Computed values

Q: What does r2SCAN-L give for Cu2GeS2Te in Imm2 (remark: doubtful: the gap is so narrow that the bands may be inverted)?
A: The hole mass (harmonic mean over directions) is 0.206 m_e.

Q: What does LDA give for Zn<sub>2</sub>BeSeTe<sub>2</sub> in P6<sub>3</sub>mc?
A: The hole mass (harmonic mean over directions) is 0.266 m_e.